First-principles data

Task: estimate the r²SCAN result for trigonal potassium hexafluorogermanate.
Answer: electronic contribution to the dielectric constant 2.06

Q: What does r²SCAN give for Sr$_{2}$SbBr (space group R-3m, rhombohedral)?
A: The electronic contribution to the dielectric constant is 5.72.